Simulation summary

With r²SCAN + transition-state theory, we obtain for the interstitial O2 molecule in InGaZnO4 (amorphous, 3 K/ps cooling) (mean over sites beside voids) (remark: a learned potential made the glass; not checked against measurements; it may sooner change its charge at most sites; a lower hop is often missed; one hop doesn't show how mobile it is) a log10 of the lowest-barrier hop's rate per second, charge 0, O2 moving to another site, at 100 °C of -9.3, a log10 of the lowest-barrier hop's rate per second, charge 0, O2 moving to another site, at 250 °C of -3.2 and a log10 of the lowest-barrier hop's rate per second, charge 0, O2 moving to another site, at 400 °C of 0.2.
With HISS + transition-state theory with r²SCAN prefactors, we obtain for O vacancy in amorphous In–Ga–Mg–O with a cation ratio In:Ga:Mg of 1:1:1 (site-averaged) (remark: a learned potential made the glass; not checked against measurements; in r2SCAN it would probably ionise first at most sites; a larger cell would probably lower r2SCAN's barrier at most sites) a log10 vacancy hopping rate [s⁻¹], lowest-Ea jump, charge 0, 100 °C of -13.6, a log10 vacancy hopping rate [s⁻¹], lowest-Ea jump, charge 0, 250 °C of -5.8 and a log10 vacancy hopping rate [s⁻¹], lowest-Ea jump, charge 0, 400 °C of -1.4.
With DD-PBE0 + transition-state theory with r²SCAN prefactors, we obtain for an O vacancy in amorphous In-Si-Zn oxide (In:Si:Zn = 3:1:2) (mean over sites) (remark: a learned potential made the glass; not checked against measurements) a log10 vacancy hopping rate [s⁻¹], lowest-Ea jump, charge +2, 100 °C of 3.1, a log10 vacancy hopping rate [s⁻¹], lowest-Ea jump, charge +2, 250 °C of 6.0 and a log10 vacancy hopping rate [s⁻¹], lowest-Ea jump, charge +2, 400 °C of 7.6.
With HISS + transition-state theory with r²SCAN prefactors, we obtain for an O vacancy holding one H in amorphous In-Ga-Zn oxide (In:Ga:Zn = 3:2:1) (mean over sites) (remark: a learned potential made the glass; not checked against measurements; in r2SCAN it would probably ionise first at some sites) a log10 k_hop(100 °C) in s⁻¹, minimum-Ea H migration between metal cations, defect charge +1 of -8.3 and a log10 k_hop(250 °C) in s⁻¹, minimum-Ea H migration between metal cations, defect charge +1 of -2.1.
Calculations on an interstitial N2 molecule in a-InGaO with In:Ga = 1:1 (mean over sites beside voids) with DD-PBE0 + transition-state theory with r²SCAN prefactors (remark: a learned potential made the glass; not checked against measurements; a lower hop is often missed; one hop doesn't show how mobile it is) yield a log10 of the lowest-barrier hop's rate per second, charge 0, N2 moving to another site, at 100 °C of -15.6, a log10 of the lowest-barrier hop's rate per second, charge 0, N2 moving to another site, at 250 °C of -7.6 and a log10 of the lowest-barrier hop's rate per second, charge 0, N2 moving to another site, at 400 °C of -3.1.
Calculations on an intact H2 molecule in the interstitial space of amorphous In–Ga–Zn oxide (In/Ga/Zn = 2/2/1) (mean over sites beside voids) with DD-PBE0 + transition-state theory with r²SCAN prefactors (remark: a learned potential made the glass; not checked against measurements) yield a log10 of the lowest-barrier hop's rate per second, charge 0, H2 moving to another site, at 100 °C of 4.1, a log10 of the lowest-barrier hop's rate per second, charge 0, H2 moving to another site, at 250 °C of 6.5 and a log10 of the lowest-barrier hop's rate per second, charge 0, H2 moving to another site, at 400 °C of 7.9.
Calculations on F at an interstitial site in amorphous In-Ga oxide (In:Ga = 1:2 at. ratio) (site-averaged) with r²SCAN + transition-state theory (remark: a learned potential made the glass; not checked against measurements; a lower hop is often missed; one hop doesn't show how mobile it is) yield a log10 k_hop for F relocating by its lowest-barrier hop, k in s⁻¹, q = -1, 100 °C of -1.1, a log10 k_hop for F relocating by its lowest-barrier hop, k in s⁻¹, q = -1, 250 °C of 2.9 and a log10 k_hop for F relocating by its lowest-barrier hop, k in s⁻¹, q = -1, 400 °C of 5.2.
Calculations on interstitial O in amorphous In-Zn oxide (In:Zn = 1:2) (mean over sites) with HISS + transition-state theory with r²SCAN prefactors (remark: a learned potential made the glass; not checked against measurements; it may sooner change its charge at some sites; a lower hop is often missed) yield a log10 of the excess oxide-ion jump frequency per second via the lowest-barrier path, q = -2, at 100 °C of 1.5, a log10 of the excess oxide-ion jump frequency per second via the lowest-barrier path, q = -2, at 250 °C of 4.9 and a log10 of the excess oxide-ion jump frequency per second via the lowest-barrier path, q = -2, at 400 °C of 6.8.
With HISS + transition-state theory with r²SCAN prefactors, we obtain for H at an interstitial site in amorphous In-Al-Zn oxide (In:Al:Zn = 3:1:2 at. ratio) (site-averaged) (remark: a learned potential made the glass; not checked against measurements; leaves out hops that are too fast for the theory, which lowers the mean) a log10(k/s⁻¹) for the lowest-barrier proton transfer between O atoms at 100 °C, q = +1 of 3.8, a log10(k/s⁻¹) for the lowest-barrier proton transfer between O atoms at 250 °C, q = +1 of 6.4 and a log10(k/s⁻¹) for the lowest-barrier proton transfer between O atoms at 400 °C, q = +1 of 7.9.